DFT-PBEsol gives Hf3ZrMn4Rh4Ge4 (P-43m) a transverse speed of sound in a polycrystal of 2.751 km/s and an elastic Debye temperature of 378.6 K.
PET-OMAD-S (machine-learned potential) predicts that PtAuAg10 (Cm) has a transverse speed of sound in a polycrystal of 1.859 km/s and an elastic Debye temperature of 244.6 K.
SevenNet-0+D3(BJ) (machine-learned potential) predicts that monoclinic Na5HCl3F (#8) has a transverse speed of sound in a polycrystal of 2.673 km/s and an elastic Debye temperature of 333.6 K.
DFT-PBEsol predicts that orthorhombic HfSn2GeO8 (#65) has a transverse speed of sound in a polycrystal of 3.679 km/s and an elastic Debye temperature of 540.5 K.
PET-OMAD-S (machine-learned potential) predicts that monoclinic CsRbSrSn2S4 (#8) has a transverse speed of sound in a polycrystal of 1.520 km/s and an elastic Debye temperature of 162.6 K.
DFT-r2SCAN gives monoclinic Ta3NbW8 (#8) a transverse speed of sound in a polycrystal of 2.673 km/s and an elastic Debye temperature of 349.2 K.
DFT-PBEsol predicts that hexagonal Co3Pd (#194) has a transverse speed of sound in a polycrystal of 3.081 km/s and an elastic Debye temperature of 453.6 K.
PET-OMAD-S (machine-learned potential) predicts that Sr2Hg4In2BiSb (Cm) has a transverse speed of sound in a polycrystal of 1.272 km/s and an elastic Debye temperature of 140.4 K.
PET-OMAD-S (machine-learned potential) predicts that monoclinic Pd6InSn7 (#8) has a transverse speed of sound in a polycrystal of 1.749 km/s and an elastic Debye temperature of 214.0 K.
DFT-PBEsol predicts that monoclinic Sc6Te4S (#12) has a transverse speed of sound in a polycrystal of 2.367 km/s and an elastic Debye temperature of 272.2 K.
DFT-PBEsol gives monoclinic K2HgSeTe (#11) a transverse speed of sound in a polycrystal of 1.098 km/s and an elastic Debye temperature of 110.4 K.
DFT-r2SCAN gives triclinic Y5ScAsS5 (#1) a transverse speed of sound in a polycrystal of 3.320 km/s and an elastic Debye temperature of 397.7 K.